Calculated properties

Crystal	Space group	System	Method	Remark	Result
SiH3SiH2 on O-precovered Ru(0001) (5.9 O/nm²)	-	1.02 nm² cell	rev-vdW-DF2	this method missed its lab check on clean surfaces; an adsorbate has partly split	formation energy with SiH4(g) and H2(g) as reference states -3.54 eV
β-Si3N4	P63/m	Mg on Si's site next to a vacancy of N, on the N site with 3 Si neighbours at a mean 1.73 Å, net spin 1 μB at charge 0 and 0 μB at charge -1	r²SCAN	one charge is never the lowest (negative U); from an extrapolated curve; such barriers missed their lab check, and real ones can be far lower	Marcus barrier for electron capture in charge state 0 1.97 eV; classical activation energy for hole capture at charge -1, from the CC diagram 0.14 eV; nonradiative hole capture barrier in the Marcus approximation, charge state -1 before capture 0.15 eV
the reaction NHNH* → NHN* + H* on Mo(321)	-	-	non-spin-polarized r2SCAN+rVV10//rev-vdW-DF2	the same calculation in rev-vdW-DF2 missed its lab check; these minima needn't be the lowest	forward activation energy from the local minimum immediately preceding the transition state 0.390 eV; barrier of the reverse reaction from the nearest minimum on the product side of the transition state 1.479 eV
the aqueous reaction H2O + [B(OH)3(OSiH3)]⁻ → [B(OH)4]⁻ + SiH3(OH)	-	undissociated molecules at 1 mol/L in pure water, no explicit solvent	ωB97M-V/SMD//B3LYP-D4	checked against only a few measurements	ΔG_rxn at 25 °C 7.0 kJ mol⁻¹; electronic reaction energy 20.9 kJ mol⁻¹
gaseous Mo(cod)(CO)2⁻	-	doublet, anion of: dicarbonyl(1,5-cyclooctadiene)molybdenum	ωB97X-D3(BJ)	-	lowest spin population on any one carbonyl ligand from Hirshfeld analysis 0.03; highest Hirshfeld spin density on any one CO ligand 0.24
amorphous HfO2	-	reaction Hf-O + NH3 → Hf-NH2 + H-O of one molecule with one Hf-O bond, at one 1.92 Å bond picked for a low transition state and for a low product, with the attacked Hf bonded to 7 O, and the leaving O to 2 Hf at an angle of 113° to the bond	transition-state theory on r2SCAN+rVV10	not checked against measurements; a learned potential made the glass; other bonds change too; may be several orders of magnitude too high; the search is unsure in glasses with a metal; the attacked bond doesn't fully break; no tunnelling or back reaction	log₁₀ of the pseudo-first-order rate constant per bond in s⁻¹, in equilibrium with gas at 1 bar and 25 °C 2.9
La3Pt3Bi4	I-43d	r2SCAN structure	r2SCAN + SOC	without dispersion, so weakly bound layers or chains may lie too far apart	ρλ at constant λ 55.1 ×10⁻¹⁶ Ω m²
a-In-Ga-O (cation ratio In:Ga = 1:1)	-	O atom (of a hydroxyl; neighbours Ga at 1.93 Å (which has 5 O), In at 2.12 Å (5 O); H at 0.993 Å; 0.99 Å from the defect) at interstitial H (charge +1; as a hydroxyl; nearest metals Ga at 2.4 Å, In at 2.6 Å, In at 2.6 Å, In at 2.9 Å and In at 3.2 Å)	LAK on r2SCAN geometries	such values missed their lab check; a learned potential made the glass	¹⁷O quadrupolar coupling constant C_Q 6.16 MHz; EFG asymmetry parameter η 0.63
cobalt disilicide (CoSi2)	Fm-3m	free-standing 0.44 nm thick (100) film, 3 atomic layers, both faces Si-terminated	RPBE on rescaled r2SCAN geometries	not checked against measurements	energy per atom relative to the bulk crystal at 0 K (excess atoms referenced to diamond-structure Si) 0.596 eV/atom; excess energy per unit nominal surface area at 0 K with diamond-structure silicon as the reference for surplus atoms 1.65 J m⁻²
wurtzite-type CoO(0001) surface with a bridging OH coverage of 5.7 nm⁻² (model of the native oxide of Co)	-	butylphosphonic acid adsorbed, 1.40 nm² cell, gas at 10 Pa	transition-state theory on rev-vdW-DF2//r2SCAN+rVV10	not checked against measurements; this method nearly closes the oxide's gap	log10(θ) at adsorption-desorption equilibrium for the intact molecule, 250 °C, reactions ignored -0.2
bixbyite indium oxide	Ia-3	Ir_In defect, charge 0, on the In site with 6 O at 2.18 Å, atom: O with 1 Ir at 2.09 Å and 3 In at 2.16 to 2.22 Å, 2.1 Å from the defect	HSE06 ΔSCF on r2SCAN geometries	such values missed their lab check	O 1s core-level shift (CLS) referenced to the ideal bulk crystal 0.11 eV
CH2CCH2 adsorbed on Mo/Si-terminated tetragonal MoSi2(110)	-	-	optB88-vdW//rev-vdW-DF2	the same calculation in rev-vdW-DF2 missed its lab check on binding energies	harmonic free energy of adsorption at 10 Pa and 200 °C -0.97 eV; harmonic free energy of adsorption at 10 Pa and 300 °C -0.69 eV; harmonic free energy of adsorption at 10 Pa and 400 °C -0.41 eV
orthorhombic Hf0.5Zr0.5O2 sandwiched between two TiN(111) electrodes with 5.6 extra O/nm²	-	Hf atom (bonded to 7 O at 2.06 to 2.24 Å; 5.5 Å into the orthorhombic Hf0.5Zr0.5O2 from the electrode's outer plane that the polarization points away from) in a stack	r²SCAN	one small model of the interface; the oxide has a head-to-head domain wall	ground-state atoms-in-molecules (AIM) charge on Hf 2.74 e
gaseous IrF6	-	name: iridium hexafluoride	B2GP-PLYP-D3(BJ)//ωB97X-D3(BJ)	the doublet is spin-contaminated, so the true gap may differ much	electronic spin-state splitting E_doublet − E_quartet 0.51 eV
ZrN	Fm-3m	C trapped at a vacancy of N, C next to 6 Zr, including the vacancy's formation, C taken from CH4 with release of H2, removed N referred to the pure element	PBEsol on rescaled r2SCAN geometries	not checked against measurements	E_sol (no ZPE) 3.03 eV; ΔE_sol (with r2SCAN ZPE correction) 2.49 eV
bare, unpassivated (100) MgO	-	C atom (bonded to 3 H and Si; one of 3 alike) of intact adsorbed SiMe3(NMe2), coverage 0.71 per nm²	r2SCAN+rVV10	-	bond length d(C-H) 1.09 Å; bond length d(C-Si) 1.87 Å; height above the topmost non-hydrogen atom of the adsorbate-free surface 3.0 Å
hydroxylated α-cristobalite SiO2(101) with 4.9 single silanols per nm²	-	reaction O-Hf(OMe)3* + H → O-Hf(OMe)2* + MeOH (ligand's removal by a hydrogen atom; following O-H* + Hf(OMe)4 → O-Hf(OMe)3* + MeOH; the grafted Hf is bonded to one O and one OH of the surface), 1.63 nm² cell	ωB97M-V//r2SCAN+rVV10	not checked against measurements	binding energy before reaction (negative if bound) 0.08 eV; E(separated products) − E(separated reactants) 0.79 eV; E_rxn with the gaseous product still adsorbed, relative to the separated reactants 0.07 eV; desorption energy of the gaseous product 0.72 eV
amorphous InGaZnO4 quenched at 270 K/ps	-	O atom (bonded to 2 In, 1 Ga and 1 Zn; 3.39 Å from the defect) at interstitial H (charge -1; as a hydroxyl; nearest metals Zn at 2.4 Å, Ga at 2.4 Å, Ga at 2.5 Å, In at 2.7 Å and Zn at 2.7 Å)	HSE06 on r2SCAN geometries	such values missed their lab check; a learned potential made the glass; the structure isn't a minimum in HSE06; it may ionize in a larger cell; metals trap two of the electrons, and in HSE06 such forms are almost never as stable as charge +1	¹⁷O quadrupolar coupling constant C_Q -2.77 MHz
rutile TiO2 with 1 Zr for Ti in 8 formula units	-	(110) film clamped to the lattice of SnO2, space group P1	GGA-PBEsol	not checked against measurements; functionals give different space groups; for one orientation of the dopants	energy cost of straining the stress-free cell 201.4 meV per formula unit; average in-plane normal stress (positive in tension) 13.5 GPa; εin-plane imposed through the basal lattice constant (tensile strain positive) 2.90 %; in-plane strain imposed via lattice parameter c (positive = tensile) 7.74 %
uncovered (110) face of tungsten	-	C atom (in C10H10Hf; bonded to H, 2 C and Hf, and to W of the surface) of reacted HfCp2Me2 (split into C10H10Hf (on W) and 2 × CH3 (on W)), coverage 0.88 per nm²	r2SCAN+rVV10	other products may be lower	bond length d(C-H) 1.11 Å; C-C bond distance 1.42 Å; bond length d(C-Hf) 2.44 Å; bond length between adsorbate C and surface W 2.73 Å; height above the topmost non-hydrogen atom of the adsorbate-free surface 2.9 Å
V_O with 2 added Cl near the a-Al2O3/a-InGaZnO4 interface	-	0.2 Å into the amorphous InGaZnO4 from interface 1	r²SCAN	one site in one model; a lower structure may be missing; not checked against measurements	total detachment energy of 2 Cl to free atoms at unchanged charge state +2 2.33 eV; total energy gain from adding 2 free Cl atoms, with the Fermi level at the top of the valence band of amorphous InGaZnO4 2.33 eV; passivation energy gain relative to 2 free Cl atoms (positive = bound), for a midgap Fermi level in a-InGaZnO4 2.83 eV; E_bind(2 Cl) referenced to free atoms, positive for binding, at EF = EC of a-InGaZnO4 4.34 eV
reaction Ir(C2H4)2(acac)(g) + 0.05072 (CH3)3CNH2(g) → Ir(s) + 19/23 Hacac(g) + 0.2246 CH3CCH(g) + 2 C2H4(g) + 0.05072 HCN(g) + 8/23 CO(g)	-	Hacac: acetylacetone (enol), acac: acetylacetonate	CCSD(T) with measured sublimation enthalpies	-	reaction enthalpy at 298 K 0.60 eV
the gas-phase dissociative ionization e⁻ + SiH3(dmae) → SiH2(dmae) + H⁺ + 2 e⁻	-	dmae: 2-dimethylaminoethoxo	PBE0-D3(BJ)//ωB97X-D3(BJ)	not checked against measurements	thermochemical threshold Eth(0 K) 17.24 eV
a-Ga2O3 with interstitial F	-	at a site where it rests at charge -1 as a fluoride ion, with F bonded to Ga at 1.86 Å, Ga at 2.23 Å, Fermi level at the conduction band minimum, against ½F2	HSE	a learned potential made the glass; not checked against measurements; one site in one model	E_f (q = -1) -3.42 eV